At the r²SCAN+rVV10 level, LiMnSb (F-43m) shows a density of 4.77 g/cm³, an energy above competing phases of 174 meV/atom and a cohesive energy of 2.95 eV/atom.

According to r²SCAN+U, NiFeVO4 (Cm) has a density of 5.20 g/cm³ and an energy above competing phases of 54 meV/atom.